Computed values

Nb6PtAu (Pm-3) / GGA-PBEsol / DOS within ~0.4 eV of EF 1.081 states/eV per atom / polycrystalline shear modulus in the Voigt-Reuss-Hill approximation 83.17 GPa / Young's modulus (Voigt–Reuss–Hill average) 220.9 GPa / maximum zone-centre vibrational frequency of the computational cell 261.2 cm^-1 / ΔE_mix vs. Pm-3n Nb3Pt and Pm-3n Nb3Au -3.423 meV atom⁻¹ / polycrystalline Poisson's ratio ν (Hill average) 0.328
NbCoPd (Imm2) / r²SCAN / DOS within ~0.4 eV of EF 0.786 states/eV per atom / maximum zone-centre vibrational frequency of the computational cell 237.6 cm^-1